Computed values

Crystal & Symmetry & Functional & Remark & Compression modulus [GPa] \\
\hline
Au$_4$CuGa$_3$La$_2$ & P$\bar{4}$m2, No. 115 & PET-OMAD-S (machine-learned potential) & - & 98 \\
Al$_4$Cu$_4$S$_4$Se$_3$Te & P1, No. 1 & PET-MAD-S 1.6+D3(BJ) (machine-learned potential) & - & 75 \\
IrLi$_4$O$_4$ & I4/m, No. 87 & MACE-MPA-0 (machine-learned potential) & not the ground state; doubtful: it relaxed to a cell whose proportions differ from the given one's by over 8% & 52 \\
MgO$_5$TiZr & C2/m, No. 12 & rigid-ion Morse (force field) & - & 161 \\
AuTe2Cl & P1 & r2SCAN+D3(BJ) & - & 38 \\
Al$_3$CeNiSi & Cm, No. 8 & PET-OMat-S (machine-learned potential) & - & 91 \\
Mo$_2$NiRu$_3$ & P3m1, No. 156 & PBEsol & - & 293 \\
CaPt$_3$Sc$_2$ & P4/mmm, No. 123 & PET-MAD-S 1.6 (machine-learned potential) & - & 90 \\
As$_2$Be$_2$GeP$_2$Si & P1, No. 1 & r2SCAN & - & 88 \\
Al$_3$Co & P6$_3$/mmc, No. 194 & BEEF-vdW & - & 127 \\
Ba2LuScAu2Te6 & C2/m & SevenNet-l3i5 (machine-learned potential) & - & 33 \\
Ta2WMo & P4mm & EAM (force field) & - & 232 \\
Ba$_2$LaO$_6$Rh & Fm$\bar{3}$m, No. 225 & PBEsol & - & 136 \\
CaGa$_2$O$_6$Sn & R$\bar{3}$, No. 148 & HISS & - & 128 \\
Au$_{10}$Co$_2$In$_3$Sn & Cm, No. 8 & PET-OMat-S (machine-learned potential) & - & 99 \\
F$_6$Na$_2$Th & P$\bar{3}$1m, No. 162 & PBEsol & - & 39 \\
As$_2$K$_5$Li & R$\bar{3}$m, No. 166 & PBEsol & - & 16 \\
AsHfMgPt$_2$Sb & Fdd2, No. 43 & PET-OMAD-S (machine-learned potential) & - & 117 \\
VRh4Pt4 & I4/mmm & PBEsol & - & 288 \\
GeNi$_6$Te$_2$ & I4mm, No. 107 & SevenNet-l3i5 (machine-learned potential) & - & 102 \\
MgZn$_2$Zr & P4/mmm, No. 123 & MACE-MPA-0 (machine-learned potential) & - & 66 \\
Ag$_2$Au$_2$Mg$_3$ & R$\bar{3}$m, No. 166 & PBEsol & - & 86 \\
C$_4$Cr$_4$Mo$_2$NbZr & I4mm, No. 107 & PBEsol & - & 277 \\
CdHg$_2$Te$_3$ & Pmm2, No. 25 & PBEsol & - & 42 \\
BaCa$_2$N$_4$SrZn$_2$ & Amm2, No. 38 & HSE06 & - & 70 \\
CrS$_6$Sc$_3$ & R$\bar{3}$, No. 148 & PBEsol & - & 69 \\
AsCd$_4$ISe$_2$ & I$\bar{4}$2m, No. 121 & PET-OMat-S+D3(BJ) (machine-learned potential) & - & 40 \\
HfRuPtSi2 & I-4m2 & PET-OMat-S (machine-learned potential) & - & 197 \\
AlIn$_6$P$_7$ & R3m, No. 160 & PET-MAD-S 1.6 (machine-learned potential) & - & 66 \\
Co$_3$Cr & Pm$\bar{3}$m, No. 221 & PBEsol & - & 198 \\
Al$_2$AsHf$_4$Ni$_4$Sb & I$\bar{4}$, No. 82 & PBEsol & - & 144 \\
In7N3P3As & Cm & PET-MAD-S 1.6 (machine-learned potential) & - & 86 \\